Simulation summary

## Pd4Si3Ge (Pm)
AM05 results
calculated band gap: 0.00 eV

## ZnGePAs (112̄0) (R3m, #160), 4.0 Å thin film
PBE results
EA: 4.35 eV

## alpha-BeBr₂, neutral beryllium vacancy (V_Be), calculated in a cell of 30 atoms
r²SCAN+D3(BJ) results
average outward movement of the atoms coordinating the defect site: -0.039 Å
maximum atomic displacement in the host lattice: 0.366 Å

## wurtzite CuCl (101̄0) (P6₃mc, #186), 9.9 Å thin film
PBE results
remark: doubtful: the cells may differ in a second way, such as a distortion that only some of them made, so their differences needn't come from the stated change
E_surf: -0.11 J/m2

## Co₂AgCu (0 1 0) (Cm, #8), 5.2 Å thin film
EAM (force field) results
E_surf: 1.63 J/m2

## WMoO6 (Pmc21), sheet, 1 layer
rev-vdW-DF2 results
electron effective mass m*: 0.50 mₑ

## NbWSi₄ (Cmmm, #65), neutral niobium on the tungsten site (Nb_W), 36-atom cell, chemical potentials of the pure elements
PBEsol results
defect formation energy: -0.30 eV

## Nb4C5 (I4/m)
RPBE results
remark: doubtful: it includes the strain energy of another functional's geometry
E_f: -0.12 eV per atom

## HfTi₃Si₄ (Pmmm, #47)
PBE results
DOS near E_F (about ±0.4 eV): 0.566 states/eV per atom

## Hf₂Sn₂SeS₃Te₄, 2D sheet
PBEsol results
E_f: -0.63 eV per atom

## BiSbSeTe2, neutral Te vacancy (next to 2 Bi and 1 Sb) in a sheet, 20-atom cell
rVV10 results
remark: doubtful
EA: 4.28 eV

## Si₂GeN₄ (0 1 0) (P2₁/m, #11), 4.4 Å thin film
PBEsol results
EA: 5.07 eV